Simulation summary

- Ni4Pd5 [No. 71]: HSE06 calculated band gap 0.0 eV
- As3CsSi3 [No. 55]: HSE06 calculated band gap 1.9 eV
- CFK3O3 [No. 167]: HSE06 calculated band gap 5.9 eV
- Cu2Li2NpTe4 [No. 12]: HSE06 calculated band gap 0.0 eV
- Fr2PdPo2 [No. 71]: HSE06 calculated band gap 0.8 eV
- LaCrRuO6 [P-1]: HSE06 calculated band gap 2.2 eV
- CaOS2V [No. 12]: HSE06 calculated band gap 0.0 eV
- FeAl2I8 [C2/m]: r²SCAN+U+rVV10 calculated band gap 2.5 eV
- C15H18O5 [No. 4]: HSE06 calculated band gap 3.7 eV
- AlMn4Ti [No. 216]: r²SCAN calculated band gap 0.0 eV
- ordered VIrGe0.5Si0.5 [No. 6]: HSE06 calculated band gap 1.2 eV
- AgF8Zn3 [No. 8]: HSE06 calculated band gap 2.4 eV
- Ga6(BO3)5F3 [P63/m]: HSE06 calculated band gap 6.6 eV
- F19Ga3Pb5 [No. 108]: r²SCAN calculated band gap 5.3 eV
- Cr2LiSe6Ti [No. 164]: HSE06 calculated band gap 0.0 eV
- CsCrBr3 [C2/c]: HSE06 calculated band gap 2.8 eV
- CdLi2O4Pb [No. 121]: r²SCAN calculated band gap 1.1 eV
- BaCaO9P2V [No. 14]: HSE06 calculated band gap 4.0 eV
- BaCu2Ge [No. 59]: HSE06 calculated band gap 0.0 eV
- BrCl3Se [No. 9]: HSE06 calculated band gap 3.3 eV
- As2CeHoO2Zn2 [No. 99]: HSE06 (remark: 4f levels left out) calculated band gap 1.6 eV
- As4S4 [C2/c]: HSE06 calculated band gap 2.4 eV; vs observed: As4S4 (realgar, P21/c): band gap 2.5 eV
- C14H14N12O6Zn [P-1]: HSE06 calculated band gap 4.1 eV
- O4TiW [No. 65]: HSE06 calculated band gap 0.3 eV